Q: What does DFT-r2SCAN give for o-Ni4B3 (at 9 gigapascals)?
A: The d_max from Ni to its first coordination shell is 2.582 Å and the ΔV/V is -3.010 %.

Task: estimate the r²SCAN+rVV10 result for orthorhombic Ni2Se (Cmcm, orthorhombic) (uniaxial [001] strain of -2%).
Answer: d_max from Ni to its first coordination shell 2.518 Å and strain averaged over the two transverse directions 0.667 %

Task: estimate the DFT-r2SCAN result for Ni3Si4 (C2/m) (+1.2% biaxial strain in the (010) plane).
Answer: d_max from Ni to its first coordination shell 2.515 Å and strain perpendicular to the (010) plane -1.048 %

Q: What does DFT-r2SCAN give for Sc2Ni2Ge3 (Cmcm) (-0.5% biaxial strain in the (001) plane)?
A: The d_max from Ni to its first coordination shell is 2.879 Å and the strain perpendicular to the (001) plane is 0.334 %.

Task: estimate the DFT-HSE06 result for orthorhombic BaYb2NiO5 (Immm, orthorhombic).
Answer: d_max from Ni to its first coordination shell 1.864 Å

Q: What does DFT-PBEsol give for orthorhombic RhCo3Ni2 (Amm2, orthorhombic) (biaxially strained by +1.2% in the (001) plane)?
A: The d_max from Ni to its first coordination shell is 2.626 Å and the strain perpendicular to the (001) plane is -0.976 %.

Q: What does DFT-r2SCAN give for orthorhombic Ni5In3 (Cmmm, orthorhombic) (biaxially strained by +0.8% in the (010) plane)?
A: The d_max from Ni to its first coordination shell is 2.825 Å and the strain perpendicular to the (010) plane is -0.966 %.

Task: estimate the r²SCAN+rVV10 result for monoclinic C10H24N2NiO6 (C2, monoclinic) (at 3 gigapascals).
Answer: d_max from Ni to its first coordination shell 2.065 Å